formula & case & theory & remark & result \\
\hline
bare hexagonal La2O3(0001) & ordered monolayer of the amine C12H27N (R-NH2 → RNH2*, R = dodecyl) & rev-vdW-DF2 & not checked against measurements; a small difference, which magnifies errors & reaction energy per additional molecule as coverage goes from 2.99 to 3.74 nm⁻² (negative if favourable) -1.8 eV; reaction energy per additional molecule as coverage goes from 3.74 to 4.99 nm⁻² (negative if favourable) -0.1 eV \\
bare Mo(110) & ordered monolayer of the sulfonic acid C6H6O3S (R-SO3H → RSO3* + ½ H2, R = phenyl) & r2SCAN+rVV10 on rev-vdW-DF2 geometries & not checked against measurements; a small difference, which magnifies errors & reaction energy per additional molecule as coverage goes from 3.58 to 4.09 nm⁻² (negative if favourable) -4.0 eV; reaction energy per additional molecule as coverage goes from 4.09 to 4.77 nm⁻² (negative if favourable) -3.6 eV \\
hydroxylated α-quartz SiO$_{2}$(0001) (9.7 geminal silanols/nm²) & ordered monolayer of the silanetriol C11H27NO3Si (O-H* + R-Si(OH)3 → O-Si(OH)2R* + H2O, R = 11-aminoundecyl) & BEEF-vdW on rev-vdW-DF2 geometries & not checked against measurements; the silanes aren't cross-linked; a small difference, which magnifies errors; at one density or more, includes a rearrangement of the surface & reaction energy per additional molecule as coverage goes from 3.25 to 4.87 nm⁻² (negative if favourable) -0.1 eV \\
bare Rh(111) & ordered monolayer of the phosphonic acid C4H11O3P (R-PO(OH)2 → RPO3H* + ½ H2, R = butyl) & r2SCAN+rVV10 on rev-vdW-DF2 geometries & not checked against measurements; a small difference, which magnifies errors & reaction energy per additional molecule as coverage goes from 3.22 to 4.02 nm⁻² (negative if favourable) -2.0 eV; reaction energy per additional molecule as coverage goes from 4.02 to 4.60 nm⁻² (negative if favourable) -1.7 eV \\
clean Au(111) & ordered monolayer of the thiol C11H24OS (R-SH → RS* + ½ H2, R = 11-hydroxyundecyl) & rev-vdW-DF2 & not checked against measurements; without the metal adatoms that real thiolates bind; without the herringbone reconstruction; a small difference, which magnifies errors & reaction energy per additional molecule as coverage goes from 3.92 to 4.58 nm⁻² (negative if favourable) -1.8 eV; reaction energy per additional molecule as coverage goes from 4.58 to 5.49 nm⁻² (negative if favourable) -1.0 eV \\
clean rutile SnO$_{2}$ (110) surface & ordered monolayer of the thiol C12H10S (R-SH → RS* + H*, R = biphenyl-4-yl, H* on a surface anion) & rev-vdW-DF2 & not checked against measurements; sensitive to the slab's thickness; a small difference, which magnifies errors & reaction energy per additional molecule as coverage goes from 2.33 to 3.11 nm⁻² (negative if favourable) -1.5 eV; reaction energy per additional molecule as coverage goes from 3.11 to 4.66 nm⁻² (negative if favourable) -1.1 eV \\
clean rutile TiO$_{2}$ (110) surface & ordered monolayer of the thiol C11H25NS (R-SH → RS* + H*, R = 11-aminoundecyl, H* on a surface anion) & BEEF-vdW on rev-vdW-DF2 geometries & not checked against measurements; sensitive to the slab's thickness; a small difference, which magnifies errors; at one density or more, protons moved, so the layer isn't quite the equation's product & reaction energy per additional molecule as coverage goes from 2.61 to 3.49 nm⁻² (negative if favourable) -0.7 eV \\
bare ZnO(10$\bar{1}$0) in the wurtzite structure & ordered monolayer of the thiol C11H24OS (R-SH → RS* + H*, R = 11-hydroxyundecyl, H* on a surface anion) & r2SCAN+rVV10 on rev-vdW-DF2 geometries & not checked against measurements; a small difference, which magnifies errors & reaction energy per additional molecule as coverage goes from 2.98 to 3.98 nm⁻² (negative if favourable) -2.8 eV; reaction energy per additional molecule as coverage goes from 3.98 to 4.47 nm⁻² (negative if favourable) -2.5 eV \\
clean Cu(110) & ordered monolayer of the amine C4H11N (R-NH2 → RNH2*, R = butyl) & optB88-vdW on rev-vdW-DF2 geometries & not checked against measurements; a thicker slab binds a little more weakly; a small difference, which magnifies errors & reaction energy per additional molecule as coverage goes from 3.72 to 4.46 nm⁻² (negative if favourable) -0.7 eV; reaction energy per additional molecule as coverage goes from 4.46 to 5.58 nm⁻² (negative if favourable) -1.0 eV \\
bare (001)-oriented monoclinic ZrO$_{2}$ surface & ordered monolayer of the phosphonic acid C8H19O3P (R-PO(OH)2 → RPO3H* + H*, R = octyl, H* on a surface anion) & r2SCAN+rVV10 on rev-vdW-DF2 geometries & not checked against measurements; the surface may rebuild to a lower form; a small difference, which magnifies errors; at one density or more, protons moved, so the layer isn't quite the equation's product; at one density or more, includes a rearrangement of the surface & reaction energy per additional molecule as coverage goes from 2.48 to 3.73 nm⁻² (negative if favourable) -3.5 eV \\
bare RuAl(110) surface & ordered monolayer of the amine C6H7N (R-NH2 → RNH2*, R = phenyl) & BEEF-vdW on rev-vdW-DF2 geometries & not checked against measurements; r2SCAN+rVV10's magnetism here may be an artefact; a small difference, which magnifies errors; at one density or more, a ring has leant over, and binds through its carbons & reaction energy per additional molecule as coverage goes from 3.19 to 3.99 nm⁻² (negative if favourable) 1.1 eV \\
clean Ni(111) & ordered monolayer of the carboxylic acid C7HF5O2 (R-COOH → RCOO* + ½ H2, R = pentafluorophenyl) & rev-vdW-DF2 & not checked against measurements; a small difference, which magnifies errors & reaction energy per additional molecule as coverage goes from 2.75 to 3.21 nm⁻² (negative if favourable) -2.0 eV; reaction energy per additional molecule as coverage goes from 3.21 to 3.85 nm⁻² (negative if favourable) -1.7 eV \\